DFT results

| formula | symmetry | case | theory | remark | result |
|---|---|---|---|---|---|
| α-quartz SiO2(0001) with 9.7 geminal silanols per nm² | - | recoil ejection of O from the surface, kick along the outward normal to the O atom, which has 2 O-Si bonds to the surface and lies 1.51 Å below the highest atom, 1.44 nm² cell at 0 K | DFT (r2SCAN) | - | mean length of its O-Si bonds to the surface (before the kick) 1.62 Å; q_Bader of the kicked O (before the kick) -1.62 e; average QTAIM charge of the Si atoms directly bonded to it before the impulse 3.23 e |
| 2H-WSe2 | - | Ge-for-W substitution | DD-RSH-CAM | - | shortest Ge–Se separation, defect charge +1 2.54 angstrom; off-center displacement of Ge (charge state +1) 0.06 angstrom; shortest Ge–Se separation, defect charge 0 2.54 angstrom; off-center displacement of Ge (charge state 0) 0.06 angstrom; shortest Ge–Se separation, defect charge -1 2.45 angstrom; off-center displacement of Ge (charge state -1) 0.62 angstrom |
| gas-phase dissociative ionization e⁻ + InMe2(iBu) → InMe(iBu) + CH3⁺ + 2 e⁻ | - | - | B2GP-PLYP-D3(BJ)//ωB97X-D3(BJ) | not checked against measurements | thermodynamic threshold energy at 0 K 12.41 eV |
| O-site N in amorphous Ga-Zn mixed oxide ([Ga]:[Zn] = 2:1) | - | at an O site originally bonded to Ga at 1.84 Å, Ga at 1.86 Å, Ga at 1.89 Å, Fermi level at the conduction band minimum, against ½N2 and ½O2 | DFT (r2SCAN) | a learned potential made the glass; not checked against measurements, and a related check on crystals missed; a single hole may be bound too weakly; one site in one model | formation energy in charge state 0 4.48 eV |
| amorphous In-Zn oxide (In:Zn = 1:1) | - | O atom (bonded to 3 In and 1 Zn at 1.98 to 2.38 Å), defect-free, quenched sample 2 | DFT (r2SCAN) | such values missed their lab check; a learned potential made the glass | ¹⁷O NMR quadrupolar coupling parameter C_Q 3.00 MHz; EFG tensor asymmetry 0.26 |
| anatase TiO2 supercell of 8 formula units with 2 Ti replaced by In and 2 H added interstitially | - | lowest arrangement found, stress-free, space group P1, the ideal anatase cell's axes a ≤ b | DFT (PBEsol) | the same calculation in PBEsol on the r2SCAN+rVV10 structure missed its lab check | clamped-ion permittivity ε_∞,a 5.64; relative permittivity at optical frequencies for E ∥ b 5.94; optical dielectric constant along the c axis 5.29 |
| low-density non-crystalline InGaZnO4 (mass density 5.53 g/cm³) | - | O atom (bonded to 1 In and 2 Zn; 3.78 Å from the defect) at interstitial H (charge +1; as a hydroxyl; nearest metals Zn at 2.5 Å, Zn at 2.5 Å, In at 2.8 Å, Zn at 3.4 Å and In at 3.5 Å) | DFT (r2SCAN) | such values missed their lab check; a learned potential made the glass | ¹⁷O NMR quadrupolar coupling parameter C_Q 4.82 MHz; EFG tensor asymmetry 0.40 |
| CH3CHC(O)CHCCC* + O* → CH2CHC(O)CHCCC* + OH* step on the (211) surface of Ir | - | - | harmonic transition-state theory on r²SCAN+rVV10//rev-vdW-DF2 | the same calculation in rev-vdW-DF2 missed its lab check on barriers | log10 of the forward rate constant in site⁻¹ s⁻¹ at 200 °C and unit coverages -8.3; log10 of the forward rate constant in site⁻¹ s⁻¹ at 300 °C and unit coverages -4.6; log10 of the forward rate constant in site⁻¹ s⁻¹ at 400 °C and unit coverages -2.0; log10 of the reverse rate constant in s⁻¹ at 300 °C, per site at unit coverages -7.5 |
| 4H-SiC | P63mc | Ag on Si's site, on the hexagonal site of Si, net spin 2 μB at charge +1 and 3 μB at charge 0 | DFT (r2SCAN) | - | offset ΔQ of the potential energy curve minima for charge states +1 and 0 0.46 amu^½ Å; ΔR_max between charge states +1 and 0 0.03 angstrom |
| the gas-phase ligand exchange InF3 + BH3 → InHF2 + BH2F | - | - | PBE0-D3(BJ)//ωB97X-D3(BJ) | not checked against measurements | reaction enthalpy ΔH_r (298 K) -137.6 kJ/mol |
| CHNH2* → CNH2* + H* on Ru(10-15) | - | - | harmonic transition-state theory on rev-vdW-DF2 | this method missed its lab check on barriers | log10(k_f/s⁻¹) at 200 °C 11.8; log10(k_f/s⁻¹) at 300 °C 12.0; log10(k_f/s⁻¹) at 400 °C 12.1; log10 of the reverse rate constant in s⁻¹ at 300 °C, per site at unit coverages 5.6 |
| pristine Mo(110) | - | (cyclopentadienyl)trimethoxohafnium adsorbed, 1.12 nm² cell | transition-state theory on r²SCAN+rVV10 | - | k_B T² d ln k_des/dT for molecular desorption at 250 °C 3.27 eV; log₁₀ of the Arrhenius prefactor for desorption of the intact molecule, in s⁻¹, at 250 °C 23.1; log10 of the first-order rate constant for molecular desorption in s⁻¹ at 150 °C -15.9; log10 of the first-order rate constant for molecular desorption in s⁻¹ at 250 °C -8.4; log10 of the first-order rate constant for molecular desorption in s⁻¹ at 350 °C -3.4; log10 of the first-order rate constant for molecular desorption in s⁻¹ at 450 °C 0.2 |
| α-Al2O3 | R-3c | Sr on Al's site, charge -1, Sr relaxed off the site, no free-carrier scattering, 1e20 defects/cm³, averaged over directions | HSE06 (partly with r²SCAN force constants) + T-matrix and Boltzmann transport | the same calculation in r2SCAN missed its lab check on dopants that give free carriers; the defect's scattering is probably a little low | κ_lat at room temperature with the defect modeled as a pure force-constant perturbation 30.0 W m⁻¹ K⁻¹ |
| removal of one chlorine atom from an isolated AgCl(NH3) molecule to leave Ag(NH3) | - | - | r²SCAN-D4//ωB97X-D3(BJ) | not checked against measurements | dissociation energy at 0 K 4.23 eV |
| cubic Nb | #229 | freestanding 1.83 nm (100) film, 11 atomic layers, 300 K, current along [011] | DFT (r2SCAN) | not checked against measurements | ballistic electrical conductance per unit width with a rigid -0.2 eV shift of the Fermi level 33.0 G₀/nm; ballistic electrical conductance per unit width with a rigid -0.1 eV shift of the Fermi level 30.8 G₀/nm; ballistic electrical conductance per unit width with a rigid +0.1 eV shift of the Fermi level 23.3 G₀/nm; ballistic electrical conductance per unit width with a rigid +0.2 eV shift of the Fermi level 20.5 G₀/nm |
| [Mn(HPO4)(H2O)5] (solvent: water) | - | octahedral, sextet, ligand bound by 1 phosphoryl O, protonated at phosphoryl O; ligand, in any protonation state: phosphate | B3LYP-D4/C-PCM with no outer waters | - | bond length from Mn to the ligand's phosphoryl O 2.086 Å; length of the shortest Mn–OH₂ bond 2.229 angstrom; longest Mn–O(H2O) bond 2.262 angstrom |
| cubic ordered In0.75Al0.25As | #215 | B-for-As substitution, an ordered alloy | DD-RSH-CAM | - | shortest B–Al separation, defect charge 0 2.14 angstrom; off-center displacement of B (charge state 0) 0.19 angstrom; shortest B–Al separation, defect charge -1 2.12 angstrom; off-center displacement of B (charge state -1) 0.10 angstrom; shortest B–Al separation, defect charge -2 2.10 angstrom; off-center displacement of B (charge state -2) 0.04 angstrom |
| one Nb atom on free-standing pristine hexagonal bilayer SiO2 | - | at the transition state for passing through | r²SCAN+rVV10 | - | perpendicular distance from the mid-plane of the sheet 1.13 angstrom; Bader charge of Nb 0.33 e; Hirshfeld magnetic moment of Nb 3.81 Bohr magnetons; net magnetic moment (spin) 5 Bohr magnetons; r_min(Nb–O) 2.40 angstrom; r_min(Nb–Si) 3.01 angstrom |
| cubic MgO | #225 | in tension along [111], other stresses relaxed | DFT (r2SCAN) | on a k-mesh that may miss the band edges | theoretical band-gap energy at 0% tensile elongation 5.73 eV; theoretical band-gap energy at 1% tensile elongation 5.62 eV; theoretical band-gap energy at 2.5% tensile elongation 5.46 eV; theoretical band-gap energy at 5% tensile elongation 5.14 eV; theoretical band-gap energy at 7.5% tensile elongation 4.80 eV; theoretical band-gap energy at 10% tensile elongation 4.44 eV |
| pristine Cu(111) | - | reaction Ru(EtCp)2 → C14H17Ru* + H* (by C-H scission; Ru(EtCp)2 = bis(ethylcyclopentadienyl)ruthenium) at a full inhibitor layer of hexafluoroacetylacetone (enol) (bound by Hhfac → C5HO2F6* + ½ H2; 2.7 per nm²), less one molecule per cell,, 1.48 nm² cell | r²SCAN+rVV10 | an unconfirmed saddle; the inhibitors move aside, over an unknown barrier | Bader charge of the reacting C atom at the transition state -0.34 e; Bader charge of the reacting H atom at the transition state -0.05 e |
| (0001) face of beta-Si3N4 carrying 6.0 NH2 sites and 6.0 NH sites per nm² | - | band of the bend of NH bonded to two Si (one mode per cell) at the reacting site before the step N-H* + SiH3(NiPr2) → N-SiH3* + HNiPr2, 1.5 nm² cell | DFT (PBEsol) | such values missed their lab check in r2SCAN+rVV10 | vibrational frequency in the harmonic approximation 1187 cm^-1 |
| hexagonal Pd2Si | #189 | Pd antisite on the Si site, site of multiplicity 1 and symmetry -62m | RPBE + dilute-defect thermodynamics | not checked against measurements; the crystal distorts easily, so it may depend on the cell | apparent defect formation energy at 300 °C, stoichiometric composition 3.25 eV; apparent defect formation energy at 300 °C, 0.2 at.% excess Pd 1.80 eV; apparent defect formation energy at 300 °C, 0.2 at.% excess Si 4.07 eV |
| O vacancy with added H near the interface of amorphous HfO2 on monolayer WSe2 | - | 2.0 Å into the amorphous HfO2 from interface 1 | HISS | one site in one model; the defect moves or rebonds away from this site; includes a wider rearrangement of the stack; a lower structure may be missing; not checked against measurements | binding energy (positive if bound) relative to a free H atom (Fermi level at the CBM of monolayer WSe2) 3.45 eV |
| Ti-doped polar orthorhombic Hf0.5Zr0.5O2 (Pca2₁) with Ti on 6.25% of cation sites | - | (111) film at -1% biaxial strain, one quasi-random Hf15Zr15Ti2O64 cell | r²SCAN+rVV10 | not checked against measurements | a 5.217 angstrom; b-axis lattice constant 5.000 angstrom; lattice constant c 5.031 angstrom |